Within MACE-MPA-0 (machine-learned potential), a neutral Te vacancy (site 6 of 7) in Mo2V2SeTe7 (space group P3m1) (36-atom cell, from the pure elements) (remark: doubtful: it includes the strain energy of another functional's geometry) is found to have a formation energy of 0.42 eV.
Within r2SCAN meta-GGA, a neutral silicon-site vacancy (next to 4 Nb, 3 Sc and 2 Si) in orthorhombic ScNbSi2 (space group Pmc21, orthorhombic) (32-atom cell, from the pure elements) (remark: doubtful: it includes the strain energy of another functional's geometry) is found to have a formation energy of 2.42 eV.
Within DFT (PBEsol), a neutral Te-on-Se antisite in a sheet of Sb2SeTe2 (35-atom cell, from the pure elements) is found to have a formation energy of 0.21 eV.
A neutral platinum-site vacancy in tetragonal Li2PtH4 (space group I4/mmm, tetragonal) (28-atom cell, from the pure elements) was studied in DFT (PBEsol), where its formation energy equals 2.81 eV.